{"compound": "Ta₂WMoS₈", "space_group": "Pmm2, no. 25", "method": "PBE+D3(BJ)", "electronic density of states near the Fermi level (within about 0.4 eV) [states/eV per atom]": 0.411}